Computed values

- neptunium(IV) bromide (P2/c): r2SCAN+rVV10 me* 7.20 m_e
- Cs₄Rb₂BiAs (P-6m2): r2SCAN+rVV10 me* 0.18 m_e
- CsPaIrO₆ (Imma): r2SCAN me* 1.00 m_e
- MnSn₂F₁₁ (C2): r2SCAN+U me* 1.70 m_e
- CuMg₄Al₉Si₉O₃₆ (P2): r2SCAN me* 0.78 m_e
- Cs2NpO2Cl4 (C2/m): r2SCAN+rVV10 me* 8.50 m_e
- Cs2HfCl4F2 (C2/m): r2SCAN+rVV10 me* 2.60 m_e
- MgInAlF₆ (P312): r2SCAN me* 0.91 m_e